Crystal, Space group, Case, Method, Remark, Result
amorphous In-Ga-Zn-O (In:Ga:Zn = 1:3:2), -, "Ga atom (bonded to 4 O; 2.50 Å from the defect) at interstitial H (charge +1; as a hydroxyl; nearest metals Zn at 2.5 Å, In at 2.5 Å, Ga at 2.5 Å, Zn at 2.6 Å and In at 2.7 Å)", LAK on r2SCAN geometries, such values missed their lab check; a learned potential made the glass, nuclear quadrupole coupling constant C_Q of ⁷¹Ga 15.3 MHz
wurtzite GaN alloyed with Yb at 25% of the cation sites, -, "stress-free, one quasi-random Ga36Yb12N48 cell", PBEsol, the same calculation in r2SCAN+rVV10 missed its lab check, optical dielectric constant normal to the c-axis 6.25; high-frequency relative permittivity ε_∞ along c 6.41
the gas-phase dissociation GeF3Cl → GeF3 + Cl, -, -, PBE0-D3(BJ)//ωB97X-D3(BJ), not checked against measurements, energy required to break the bond at T = 0 K 3.93 eV
amorphous In-Ga-Zn-O (In:Ga:Zn = 1:2:1), -, "Ga atom (neighbours O at 1.80, 1.88, 1.88 and 1.89 Å; nearest metal Ga at 2.90 Å; 2.35 Å from the defect) at an O vacancy holding two H (charge +1; as H2; the missing O was bonded to 2 In, 1 Ga and 1 Zn; nearest metals Zn at 2.3 Å, In at 2.3 Å, In at 2.5 Å, Ga at 2.5 Å and In at 3.3 Å)", r2SCAN, not checked against measurements; a learned potential made the glass; this method's Ga and In couplings were 30 to 70% too small in two measured radicals; the isotropic part lacks core polarization; this form is never the stable one in HSE06, ⁶⁹Ga isotropic hyperfine coupling constant 76.1 MHz; ⁶⁹Ga principal HFCC (smallest in magnitude) 70.5 MHz; ⁶⁹Ga hyperfine principal value (intermediate in magnitude) 71.3 MHz; gallium-69 principal hyperfine parameter A of largest magnitude 86.4 MHz
the gas-phase dissociative ionization e⁻ + TeOF3 → TeOF2 + F⁺ + 2 e⁻, -, -, r2SCAN-D4//ωB97X-D3(BJ), not checked against measurements, "E_th (thermochemical, 0 K) 19.60 eV"
Al (aluminum), No. 225, "N-O pair (interstitial N and interstitial O), 108-site supercell, 3.24 Å apart, sharing no host neighbours, N beside 4 Al, O beside 4 Al", RPBE on rescaled r2SCAN geometries, "not checked against measurements; takes r2SCAN's k-mesh correction, which is too large for this functional; the interaction reaches far, so further shells and periodic images may matter", binding energy (positive for attraction) 0.097 eV
an isolated pair of neutral B and Al atoms, -, "lowest electronic state found, head-on collision, by centre-of-mass energy", scalar-relativistic r2SCAN, not checked against measurements, distance of closest approach at 1 eV 1.503 Å; distance of closest approach at 3 eV 1.415 Å; distance of closest approach at 10 eV 1.220 Å; distance of closest approach at 30 eV 0.936 Å; distance of closest approach at 100 eV 0.639 Å; distance of closest approach at 300 eV 0.4395 Å
[Zn(C3H5O3)(H2O)5]⁺ dissolved in water, -, "octahedral, singlet, ligand bound by 1 carboxyl O, protonated at alcohol O; ligand, in any protonation state: L-lactate", B3LYP-D4/C-PCM with no outer waters, -, highest harmonic vibrational frequency 3827 cm^-1
amorphous Ta2O5 with 4.7 OH/nm², -, "reaction C3H9OSi* + H* → C3H10OSi at a full inhibitor layer of (dimethylamino)trimethylsilane (bound by SiMe3(NMe2) + H* → SiC3H9* + C2H7N; 3.9 per nm²), 1.27 nm² cell", transition-state theory on r2SCAN+rVV10, this method missed its lab check on layers' densities and losses; one patch of a glass that a learned potential made; the slab has a lower form, base-10 logarithm of the product desorption rate constant in s⁻¹ at 250 °C 11.2
bare buckled-dimer Si(100)-p(2×2) + F (5.1 nm⁻²), -, "recoil ejection of F from the surface, kick along the outward normal to the F atom, which has 1 F-Si bond to the surface and is outermost, 1.18 nm² cell at 0 K, one trajectory after a recoil of 6.887 eV", r2SCAN molecular dynamics, -, local magnetic moment in the atomic spheres of the F at 6.74 fs 0.00 Bohr magnetons; local magnetic moment in the atomic spheres of the F at 14.88 fs 0.00 Bohr magnetons; local magnetic moment in the atomic spheres of the F at 25.3 fs 0.34 Bohr magnetons; local magnetic moment in the atomic spheres of the F at 36.26 fs 0.49 Bohr magnetons; local magnetic moment in the atomic spheres of the F at 52.2 fs 0.54 Bohr magnetons
isolated system of one neutral selenium atom and one neutral lanthanum atom, -, "lowest electronic state found, the interaction energy over the bare nuclei's repulsion", scalar-relativistic r2SCAN, not checked against measurements, φ(r = 0.7 Å) 0.0229; φ(r = 0.8 Å) 0.0157; φ(r = 0.9 Å) 0.0111; φ(r = 1 Å) 0.00808
"methylated amorphous SiO2 (a model of SiOCH), with 2.8 Si-CH3 and 1.4 OH per nm²", -, "reaction O-H* + Ru(dmpd)2 → O-Ru(dmpd)* + Hdmpd (Ru(dmpd)2 = bis(2,4-dimethylpentadienyl)ruthenium) at a full inhibitor layer of (dimethylamino)trimethylsilane (bound by SiMe3(NMe2) + H* → SiC3H9* + C2H7N; 0.7 per nm²), 1.45 nm² cell, gas at 10 Pa", transition-state theory on HSE06-D3(BJ)//r2SCAN+rVV10, not checked against measurements; one patch of a glass that a learned potential made; the slab may have a lower form; with estimated vibrations, "Arrhenius activation energy at 250 °C, relative to the adsorbed state 1.69 eV; common logarithm of the forward reaction rate coefficient (per second, from the adsorbed state) at 250 °C -2.3; common logarithm of the rate coefficient for the reverse process (per second) at 250 °C 7.8; log10 of the reactive sticking probability at 250 °C -15.1"